When the reaction SiCl2(g) → SiCl2* (addition to dangling bonds; the Si atom bridges the two sites) at the two atoms of one dimer (bare Ge and bare Ge) on otherwise H-covered Ge(001)-2×1 (2.56 nm² cell) is calculated with HSE06-D3(BJ)//r2SCAN+rVV10 with a ωB97M-V cluster correction (remark: not checked against measurements), the E(product) − E(separated reactants) is -2.07 eV.
When an NbOI2-type monolayer of NbOCl2 (at +4% strain along the metal-oxygen chain axis with the other axis held, relaxed from a polar start) is calculated with r2SCAN+rVV10 (remark: not checked against measurements), the lattice constant along the metal-oxygen chain axis is 4.020 Å, the lattice constant along the halogen-bridged axis is 6.680 Å, the vertical centre-to-centre distance between the highest and lowest atoms is 3.88 Å, the metal dimerization (long minus short metal-metal distance across the halogen bridges) is 0.818 Å, the in-plane 2D polarization is 239 pC/m and the effective charge per metal atom averaged over the polar displacement is 8.5 e.
When the reaction Ni* + NH3(g) → Ni(NH3)* at the added Ni atom (originally bonded to 4 Cl) on NiCl2(10-14) with one added NiCl2 unit (1.44 nm² cell) is calculated with ωB97M-V//r2SCAN+rVV10 (remark: not checked against measurements), the reaction energy of the ligand uptake step is -1.76 eV.
When an O vacancy near the interface of orthorhombic HfO2(100) on amorphous SiO2 (0.7 Å into the orthorhombic HfO2 from interface 1, total charge 0, reaction: among the atoms of the O vacancy + H2, a step that breaks O-Si and forms Hf-O and Hf-H) is calculated with r²SCAN (remark: one path at one site in one model; a more direct path may be much lower; the start was held apart, and is no minimum; a doubtful saddle; no saddle lies above both ends; only H's modes are counted; not checked against measurements), the forward-barrier shift from zero-point motion with hydrogen is 0.000 eV, the ΔZPE of the forward barrier for D is 0.000 eV, the zero-point contribution to the barrier of the back reaction with hydrogen is -0.035 eV, the zero-point vibrational energy correction to the reverse activation barrier, deuterium isotope is -0.024 eV, the zero-point energy correction to the reaction energy, with hydrogen is 0.035 eV and the ZPE(final state) − ZPE(initial state), D isotope is 0.024 eV.